With DFT-r2SCAN, we obtain for a Pb atom occupying an Al lattice site (PbAl) (site 3 of 3) in Au8Al3 (R-3c) (1 of 12 replaced) a density of states within about 0.4 eV of the Fermi energy of 0.206 states/eV per atom. Calculations on an Ir atom occupying a Co lattice site (IrCo) in MgLa4Co (F-43m) (1 of 4 replaced) with DFT-HSE06 yield a density of states within about 0.4 eV of the Fermi energy of 0.780 states/eV per atom. Calculations on W substituting for Zr in ZrIr2Pd (P4/mmm) (1 in 8) with TM yield a density of states within about 0.4 eV of the Fermi energy of 0.661 states/eV per atom. With r2SCAN+rVV10, we obtain for Ni2Ge (P6_3/mmc) a density of states within about 0.4 eV of the Fermi energy of 0.540 states/eV per atom. With vdW-DF2, we obtain for YTa2Ni9 (R-3m) a density of states within about 0.4 eV of the Fermi energy of 1.024 states/eV per atom. With r2SCAN-L, we obtain for a Pb atom occupying an As lattice site (PbAs) in Ba2Pt6GeAs (R-3m) (1 of 4 replaced) a density of states within about 0.4 eV of the Fermi energy of 0.382 states/eV per atom. With HSEsol, we obtain for an AuSn(001) slab (Pnma) (11.1-Å-thick slab) a density of states within about 0.4 eV of the Fermi energy of 0.410 states/eV per atom. With DFT-r2SCAN, we obtain for Na substituting for Ca in CaCd2 (P63/mmc) (1 in 12) a density of states within about 0.4 eV of the Fermi energy of 0.427 states/eV per atom. Calculations on neutral In on the Au site (InAu) in Au2In3Sn (P-4m2) (calculated in a cell of 24 atoms) with OFR2 yield a density of states within about 0.4 eV of the Fermi energy of 0.351 states/eV per atom. Calculations on a neutral Ru vacancy (next to 4 Nb and 8 Ru) in TiNbRu6 (P4/mmm) (32-atom cell) with r2SCAN+SOC yield a density of states within about 0.4 eV of the Fermi energy of 1.124 states/eV per atom. Calculations on a K atom occupying a Sr lattice site (KSr) in SrAu4In (F-43m) (dopant: K, 25%) with DFT-r2SCAN yield a density of states within about 0.4 eV of the Fermi energy of 0.487 states/eV per atom. Calculations on a neutral missing Cu atom (VCu) in TaPdCu4 (F-43m) (calculated in a cell of 24 atoms) with r2SCAN+SOC yield a density of states within about 0.4 eV of the Fermi energy of 0.425 states/eV per atom. With r2SCAN+rVV10, we obtain for a Mo atom occupying a Cr lattice site (Mo(Cr)) in VCr2Mn3 (P4/mmm) (1 of 8 replaced) a density of states within about 0.4 eV of the Fermi energy of 1.152 states/eV per atom. With SOGGA, we obtain for I substituting for Te (site 2 of 5) in La4SbTe7 (P-4m2) (1 in 14) a density of states within about 0.4 eV of the Fermi energy of 0.201 states/eV per atom. With optB88-vdW, we obtain for Ba2Au6ZnGa (R-3m) a density of states within about 0.4 eV of the Fermi energy of 0.387 states/eV per atom. With DFT (LDA), we obtain for Ga4N3As (Pmn2_1) (remark: doubtful) a density of states within about 0.4 eV of the Fermi energy of 0.114 states/eV per atom.